dissociative (e,2e) reaction of gas-phase GeH3(SiH3) leading to neutral GeH2(SiH3) and the H⁺ ion by PBE0-D3(BJ)//ωB97X-D3(BJ) (remark: not checked against measurements) => thermochemical threshold energy at 0 K 16.98 eV
gas-phase SiH3⁺ formation via e⁻ + Sc(SiH3)Cl2 → ScCl2 + SiH3⁺ + 2e⁻ by PBE0-D3(BJ)//ωB97X-D3(BJ) (remark: not checked against measurements) => thermochemical threshold energy at 0 K 10.65 eV
Cl-atom loss on electron ionization of gaseous TiCl(NH2) (products: Ti(NH2)⁺ + Cl + 2 e⁻) by CCSD(T)//ωB97X-D3(BJ) (remark: not checked against measurements) => thermochemical threshold energy at 0 K 11.46 eV
gas-phase ion-pair formation e⁻ + WO2(OMe)2 → WO2(OMe)⁻ + OCH3⁺ (rearranged) + e⁻ by PBE0-D3(BJ)//ωB97X-D3(BJ) (remark: not checked against measurements) => thermochemical threshold energy at 0 K 9.93 eV
the gas-phase ion-pair formation e⁻ + HfF3Cl → HfF3⁺ + Cl⁻ + e⁻ by B2GP-PLYP-D3(BJ)//ωB97X-D3(BJ) (remark: not checked against measurements) => thermochemical threshold energy at 0 K 9.85 eV
formation of the NiBr⁺/Cl⁻ ion pair in electron collisions with free NiClBr molecules by r2SCAN-D4//ωB97X-D3(BJ) (remark: not checked against measurements; a ground state's spin is unsure) => thermochemical threshold energy at 0 K 9.21 eV
ZrCl2(OSiH3)⁻ + Cl dissociation channel of electron attachment to an isolated ZrCl3(OSiH3) molecule by B2GP-PLYP-D3(BJ)//ωB97X-D3(BJ) (remark: not checked against measurements) => thermochemical threshold energy at 0 K 3.90 eV
the gas-phase dissociative electron attachment e⁻ + FeF3 → FeF2⁻ + F by B2GP-PLYP-D3(BJ)//ωB97X-D3(BJ) (remark: not checked against measurements; spin-contaminated) => thermochemical threshold energy at 0 K 2.14 eV
gas-phase dissociative electron attachment e⁻ + CoCp(N2) → Co(N2)⁻ + Cp by r2SCAN-D4//ωB97X-D3(BJ) (remark: not checked against measurements) => thermochemical threshold energy at 0 K 2.78 eV
gas-phase dissociative electron attachment e⁻ + GaMe3(NH3) → GaMe2(NH3) + CH3⁻ by B2GP-PLYP-D3(BJ)//ωB97X-D3(BJ) (remark: not checked against measurements) => thermochemical threshold energy at 0 K 3.36 eV
formation of the GeCl2(O2CH)⁺/Cl⁻ ion pair in electron collisions with free GeCl3(O2CH) molecules by B2GP-PLYP-D3(BJ)//ωB97X-D3(BJ) (remark: not checked against measurements) => thermochemical threshold energy at 0 K 7.85 eV
gas-phase dissociative electron attachment e⁻ + SeH(OEt) → SeH⁻ + OEt by B2GP-PLYP-D3(BJ)//ωB97X-D3(BJ) (remark: not checked against measurements; a structure keeps a stray imaginary mode) => thermochemical threshold energy at 0 K 0.07 eV
dissociative (e,2e) reaction of gas-phase SnCl(OH) leading to neutral Sn(OH) and the Cl⁺ ion by B2GP-PLYP-D3(BJ)//ωB97X-D3(BJ) (remark: not checked against measurements) => thermochemical threshold energy at 0 K 17.02 eV
the gas-phase dissociative electron attachment e⁻ + AsFBr → AsBr + F⁻ by CCSD(T)//ωB97X-D3(BJ) (remark: not checked against measurements) => thermochemical threshold energy at 0 K 0.94 eV
loss of Br⁻ from SiHClBr2 on gas-phase electron attachment to leave neutral SiHClBr by CCSD(T)//ωB97X-D3(BJ) (remark: not checked against measurements) => thermochemical threshold energy at 0 K 0.65 eV
gas-phase dissociative ionization e⁻ + MoO2Cl(OMe) → MoO2Cl + OCH3⁺ (rearranged) + 2 e⁻ by ωB97M-V//ωB97X-D3(BJ) (remark: not checked against measurements) => thermochemical threshold energy at 0 K 11.22 eV